DFT-r2SCAN run on LuAlSi (100) (Cmcm), thickness t = 7.9 Å finished: mean distance to the nearest neighbour = 2.666 Å, distance between the film's outermost nuclei = 5.956 Å, shortest distance between two atoms = 2.589 Å
DFT-PBEsol run on Y2IrSi2 (C2/m), Ge_Si center (next to 1 Ir, 1 Si and 7 Y), sublattice concentration 1/12 finished: substitution energy = -0.05 eV
optB88-vdW+U run on LiLa2FeO6 (R-3), Sc_La center, sublattice concentration 1/8 (remark: not the ground state) finished: net spin moment of the cell = 12 μB, largest spin moment on one atom = 2.822 μB
DFT-r2SCAN run on Sr2AuGe3 (Fmmm) finished: lattice constant a = 8.648 Å, lattice constant b = 9.285 Å, lattice constant c = 14.96 Å
DFT-r2SCAN run on Ti5Se4 (I4/m), Ni substituting for Ti (12-fold site), 1 in 15 finished: substitution energy = 0.90 eV
DFT-PBEsol run on Ba3MgTaNbO9 (P3m1), Ba_i^× center, pure-element reservoirs, 30-atom supercell finished: formation energy = 7.64 eV
r²SCAN+D3(BJ)-ATM run on potassium astatide (001) (Fm-3m), thickness t = 14.4 Å finished: surface energy = 0.15 J/m2
DFT-HSE06 run on La2Zn2SiGe (C2/m) finished: calculated band gap = 0.00 eV
DFT-PBEsol run on CaAl4 (100) (I4/mmm), thickness t = 10.7 Å finished: work function = 3.89 eV
DFT-PBEsol run on SrFe2ZrO6 (110) (Pmn21), thickness t = 8.8 Å (remark: not the ground state) finished: mean distance to the nearest neighbour = 1.935 Å, distance between the film's outermost nuclei = 8.493 Å, shortest distance between two atoms = 1.806 Å
DFT (LDA) run on CdSe (Pmmn), (100) surface, 4.3 Å film finished: ionization energy = 6.14 eV; vs measured: CdSe (phase not stated): ionisation energy 6.62 eV (photothreshold)
DFT-PBEsol run on ScInS2, slab model of the (11-20) surface, slab thickness of about 7 Å, indexed in the ordered cell, S atoms nearest the surface replaced with O finished: electron affinity = 3.18 eV
MACE-MPA-0 (machine-learned potential) run on Ba2CaYTe4 (P2/m), Zr_Y center, sublattice concentration 1/4 finished: substitution energy = 2.14 eV
DFT-r2SCAN run on Zr3NbN3 (001) (Cmcm), thickness t = 6.9 Å finished: work function = 2.96 eV
DFT-r2SCAN run on Nb6WRh (I4/mmm), Pt_Rh center, sublattice concentration 1/4 finished: lattice constant a = 4.592 Å, lattice constant c = 13.06 Å, mean distance from the doped site to its 8 nearest neighbours = 2.817 Å, change in volume per atom = 0.274 %
DFT-PBEsol run on Y2PTe (P63/mmc) finished: lattice constant a = 4.052 Å, lattice constant c = 14.04 Å
DFT-r2SCAN run on YRuSn2, slab model of the (001) surface, approximately 11 Å thick, indexed in the unit cell of the ordered structure finished: work function = 4.15 eV
DFT-HSE06 run on Cs2Ca2AsSb (P4mm) finished: volume = 40.6 Å³/atom
DFT-r2SCAN run on In2Ga3Al2Sb7 (Imm2), V_Sb^× center (site 3 of 7), cell size N_atoms = 28 finished: mean outward shift of the defect site's first shell of neighbours = -0.251 Å, largest shift of a host atom = 1.161 Å
DFT-HSE06 run on Au3Ag6In2, slab model of the (001) surface, slab thickness of about 10 Å, indexed in the ordered cell, Ag atoms nearest the surface replaced with Co finished: net magnetic moment = 0.35 μB/atom
rVV10 run on Ta2Sn3Se10 (P-1), Bi_Sn center (site 1 of 2), sublattice concentration 1/6 finished: density of states within about 0.4 eV of the Fermi level = 0.342 states/eV per atom
PET-OMAD-S (machine-learned potential) run on BaPtAl6 (P4/mmm), neutral Al interstitial, 32-atom cell, from the pure elements finished: formation energy = 0.78 eV
DFT-HSE06 run on Fe6Ge2P (P-62m), V_Ge^× center, pure-element reservoirs, 27-atom supercell (remark: doubtful: it includes the strain energy of another functional's geometry) finished: formation energy = -0.05 eV
DFT-r2SCAN run on orthorhombic perovskite scandium aluminate, As_O center (site 1 of 2), sublattice concentration 1/24 finished: net spin moment of the cell = 1 μB, largest spin moment on one atom = 0.360 μB